Computed values

When SnCaSrGeSe4 (P1) is calculated with DFT-HSE06 (remark: doubtful: the cells may differ in a second way, such as a distortion that only some of them made, so their differences needn't come from the stated change), the calculated energy gap is 2.06 eV.

When CuMnO2 (P-1) (+2% uniaxial strain along [100]) is calculated with vdW-DF2, the magnetic moment is 0.00 μB per atom.

When the Pt-Mn compound Pt3Mn4 (R3) (at 20 GPa) is calculated with DFT-PBEsol (remark: not the ground state; doubtful: the cells may be in different spin or electronic states, so their differences needn't come from the stated change), the mean atomic volume is 11.8 A^3/atom.

When Sr4RhAg3 (R-3m) is calculated with optB86b-vdW (remark: doubtful: it includes the strain energy of another functional's geometry), the formation energy is -0.26 eV/atom.